First-principles data

DFT-PBE run on Li4RhH4 (I4/m), (001) facet, thickness t = 8.0 Å finished: specific surface energy = 0.6 J/m2
PET-OMAD-S (machine-learned potential) run on MgZnO2 (R3m), (11-20) surface, 8.2 Å film finished: specific surface energy = 1.2 J/m2
DFT-r2SCAN run on HfWN2 (P-6m2), (11-20) facet, thickness t = 8.8 Å finished: electron work function = 4.3 eV
DFT-PBE run on cerussite (lead carbonate) (Pnma), (001) facet, thickness t = 8.6 Å finished: electron affinity χ = 2.7 eV
DFT (LDA) run on K2MgZnF6 (Fm-3m) (remark: doubtful) finished: hole effective mass m_h* harmonically averaged over directions = 3.494 m_e
DFT-PBE run on NiHfO3 (R-3), neutral V_Ni defect, 40-atom supercell finished: average outward relaxation of the first-neighbor shell around the defect = 0.170 Å, maximum host-atom displacement = 0.226 Å
DFT-PBEsol run on InGa2As2Sb (Imm2), -1% biaxial strain in the (001) plane, indexed on the ordered cell finished: cell length a = 4.149 Å, b lattice parameter = 12.54 Å, unit cell dimension c = 6.000 Å
DFT-r2SCAN run on Li2Sn5 (P4/mbm), (100) surface, 15.2 Å film finished: electron work function = 3.8 eV